DFT results

Crystal & Space group & System & Functional & Highest spin magnetic moment among all atomic sites [Bohr magnetons] \\
\hline
tantalum ruthenium oxide TaRuO$_4$ & No. 14 & - & DFT (LDA) & 0.002 \\
CsFe2F7 & I4/mcm & - & DFT-r2SCAN & 4.240 \\
titanium chromium nickel oxide Ti$_2$CrNiO$_6$ & No. 146 & - & DFT-r2SCAN & 3.190 \\
pyrochlore Y$_2$Mn$_2$O$_7$ & - & ferromagnetic & HSE03 & 3.022 \\